DFT results

Formula & Symmetry & System & Theory & Remark & Mean atomic volume [A^3/atom] \\
\hline
Ge2ZrF8 & C2/m & uniaxial strain ∥ [010]: +0.5% & rev-vdW-DF2 & - & 16 \\
Co2FePd & P4/nmm & - & PET-OMat-S (machine-learned potential) & - & 12 \\
PtPd2Cu & P4/mmm & - & DFT (r2SCAN) & - & 14 \\
HfZr2TiN4 & Fmmm & - & DFT (r2SCAN) & - & 11 \\
Ti5TaFe6 & Immm & - & SevenNet-l3i5 (machine-learned potential) & - & 13 \\
Na2Fe2OSe2 & I4/mmm & all spins aligned parallel & DFT (LDA) & doubtful & 15 \\
HfZr2N & Cmc2_1 & biaxially strained by -3% in the (010) plane & DFT (r2SCAN) & - & 17 \\
In2B2PAs3 & Cm & biaxially strained by -1.5% in the (010) plane & DFT (r2SCAN) & - & 19 \\
CsScZnF6 & P312 & - & DFT (r2SCAN) & - & 19 \\
Ti2Ta5 & R-3m & - & EAM (force field) & - & 18 \\
In3N2Sb & P31m & uniaxial strain ∥ [0001]: +2% & DFT (r2SCAN) & - & 21 \\
FeAg3 & Pm-3m & - & DFT (r2SCAN) & not the ground state & 16 \\